Computed values

carbon interstitial (C_i) in the vicinity of the SiO2–4H-SiC(11-20) interface, bonded to 1 C + 3 Si at q = +2 and 1 C + 3 Si at q = -2, 4H-SiC, 0.7 Å from interface 2
functional: HISS
remark: one site in one model; includes a wider rearrangement of the stack; the defect moves or rebonds away from this site; not converged with the cell's size; the same calculation in HSE06 missed its lab check
defect effective U parameter centered on charge state -1: -0.72 eV